| compound | symmetry | case | method | lowest optical phonon at the zone centre (negative if imaginary) [cm⁻¹] |
|---|---|---|---|---|
| Ti2GaAl | P4/mmm | +0.75% isotropic strain within the (001) plane | DFT-PBE | 151.7 |
| W4Ag | I4/m | - | PET-OMAD-S (machine-learned potential) | 129.5 |
| CdHgSSe | R3m | [0001] axis strained uniaxially by +2.4% | PET-OMAD-S (machine-learned potential) | 27.15 |
| HfNbN2 | P-6m2 | [11-20] axis strained uniaxially by -1% | DFT-PBEsol | 139.8 |